Simulation summary

(010) PtZn₆O₈ surface [Pnnm] by r2SCAN => γ_surf 1.02 J/m^2
GaZr₃N [Cmcm], Vac_N× center by r2SCAN => vacancy-induced Δμ_tot 0.00 μ_B